r²SCAN+rVV10 run on orthorhombic zinc silicon nitride in Pna21, (320) surface (remark: may be polar) finished: E_surf = 2.61 J m⁻²
DFT (r2SCAN) run on Mo3 S4 in R-3, (3-1-21) surface finished: workfunction = 5.43 eV
DFT (r2SCAN) run on BaNi2(AsO4)2 in R-3, neutral O vacancy, O-rich finished: formation energy = 2.35 eV
r²SCANh run on Ga1 O48 Rh7 Sr16 Ta8 in I4/m finished: volume per atom = 12.4 Å^3/atom
the study of adsorption in BEEF-vdW (on RPBE's structures) run on O5 Ru2 in C2/c, (100) surface, slab: large finished: BEEF-vdW ensemble uncertainty in the S adsorption energy = 0.33 eV
DFT (r2SCAN) run on ZrMnIr in Cmcm finished: bulk modulus B0 = 174 GPa
DFT (r2SCAN) run on K2 O12 Te3 Ti1 in R-3m finished: theoretical bandgap = 2.40 eV
the study of a defect (r²SCAN, against HSE06's band edges) run on Ba7 Mo4 N16 Sr5 in P21, molybdenum-site arsenic (AsMo) finished: formation energy of the defect with the Fermi level at mid-gap, under growth conditions that favour it = 3.03 eV
vdW-DF-cx run on Cr1 Se4 Te1 in P2/m finished: maximum local magnetic moment = 2.47 μB, magnetisation μ0M = 0.19 T, spin polarization ratio at the Fermi energy (absolute value) = 59 %, energy by which FM order is favored over the best competing order = 12 meV per magnetic atom
DFT (r2SCAN) run on beta-CdP2 in P43212, (110) surface finished: E_surf = 0.66 J m⁻²
DFT (r2SCAN) run on Al8 Ge1 in I4/mmm finished: volume per atom = 16.1 Å^3/atom
DFT-PBEsol run on Ge1 Si1 V6 in Pm-3, (111) surface finished: E_surf = 2.69 J m⁻²